formula & space group & method & V/N [A^3/atom] \\
\hline
Rh$_{8}$W & #139 & HSE06 & 13.7 \\